The reaction 2 CH3SO3* → C2H6SO3* + SO3* at a full inhibitor layer of methanesulfonic acid (bound by MeSO3H → CH3SO3* + ½ H2; 5.6 per nm²) on clean TiN(100) (surface cell area 1.78 nm²) was studied in r2SCAN+rVV10, where its Bader charge of the reacting Ti atom at the transition state equals 1.99 e, its Bader charge of the reacting C atom at the transition state equals 0.16 e and its Bader charge of the reacting S atom at the transition state equals 2.73 e.